Computed values

According to r2SCAN+rVV10 with PBEsol's Born charges and ε∞, anatase TiO2 with 2 La for Ti and 2 Cl for O in 8 formula units (lowest arrangement found, stress-free, space group P-1, the ideal anatase cell's axes a ≤ b, single domain at 0 K and fixed strain) (remark: this method missed its lab check; the anatase cell is probably only metastable; the anatase cell is partly reconstructed) has a ⟨ε_s⟩ of 19.3, an a-axis static dielectric constant of 16.1, an ε_b(0) of 24.5 and a static dielectric constant along c of 17.3.